Computed values

Within rSCAN, the sodium cadmium antimonide NaCdSb in P6₃/mmc is found to have a ΔE_f of -0.37 eV per atom.